DFT results

crystal  space group  functional  result
tetragonal ordered ZnSn0.5Ge0.5N2  I-4  r2SCAN  minimum germanium–nitrogen bond distance d_min 1.87 Å; minimum zinc–nitrogen bond distance d_min 2.03 Å; minimum tin–nitrogen bond distance d_min 2.06 Å
Ag2MnSnTe4  I-42m  r2SCAN+rVV10  minimum manganese–tellurium bond distance d_min 2.74 Å; minimum silver–tellurium bond distance d_min 2.76 Å; minimum tin–tellurium bond distance d_min 2.79 Å
cubic Ba2FeSbO6  Fm-3m  r2SCAN+U  minimum antimony–oxygen bond distance d_min 2.00 Å; minimum iron–oxygen bond distance d_min 2.05 Å; minimum barium–oxygen bond distance d_min 2.87 Å
rhombohedral Na4CdP2  R-3m  r2SCAN+rVV10  minimum cadmium–phosphorus bond distance d_min 2.39 Å; minimum sodium–phosphorus bond distance d_min 2.87 Å
hexagonal ZrSe2 (zirconium(IV) selenide)  P6_3mc  r2SCAN+rVV10  minimum zirconium–selenium bond distance d_min 2.69 Å
cubic lanthanum titanium trioxide  Pm-3m  r2SCAN+U  minimum titanium–oxygen bond distance d_min 1.97 Å; minimum lanthanum–oxygen bond distance d_min 2.79 Å
orthorhombic ScVO4 (scandium orthovanadate)  Cmcm  r2SCAN  minimum vanadium–oxygen bond distance d_min 1.66 Å; minimum scandium–oxygen bond distance d_min 2.08 Å
orthorhombic ZnAlON  Pca2_1  r2SCAN  minimum aluminum–oxygen bond distance d_min 1.82 Å; minimum aluminum–nitrogen bond distance d_min 1.87 Å; minimum zinc–nitrogen bond distance d_min 1.96 Å
monoclinic rubidium tantalate  -  r2SCAN  minimum tantalum–oxygen bond distance d_min 1.81 Å; minimum rubidium–oxygen bond distance d_min 2.68 Å
Eu(ClO4)3  P63/m  r2SCAN  minimum chlorine–oxygen bond distance d_min 1.41 Å; minimum europium–oxygen bond distance d_min 2.44 Å
monoclinic Zr(PO4)F  C2/c  r2SCAN  minimum phosphorus–oxygen bond distance d_min 1.53 Å; minimum zirconium–oxygen bond distance d_min 2.05 Å; minimum zirconium–fluorine bond distance d_min 2.09 Å
orthorhombic SrMnO2I  Cmcm  r2SCAN+U  minimum manganese–oxygen bond distance d_min 1.90 Å; minimum strontium–oxygen bond distance d_min 2.54 Å; minimum manganese–iodine bond distance d_min 3.32 Å
BaSiSe3  C2/m  r2SCAN+rVV10  minimum silicon–selenium bond distance d_min 2.22 Å; minimum barium–selenium bond distance d_min 3.34 Å
monoclinic Li4Ca3Si2N6  C2/m  r2SCAN  minimum silicon–nitrogen bond distance d_min 1.71 Å; minimum lithium–nitrogen bond distance d_min 1.96 Å; minimum calcium–nitrogen bond distance d_min 2.40 Å
Zr2ZnN  Cmcm  r2SCAN  minimum zirconium–nitrogen bond distance d_min 2.23 Å; closest Zn–Zn contact distance 2.59 Å
Sc3B5O12  Pmna  r2SCAN  minimum boron–oxygen bond distance d_min 1.40 Å; minimum scandium–oxygen bond distance d_min 2.08 Å